| compound | space group | theory | average electron effective mass [mₑ] |
|---|---|---|---|
| rhombohedral strontium hexafluorogermanate (SrGeF₆) | R3̄m, no. 166 | GGA-PBEsol | 0.58 |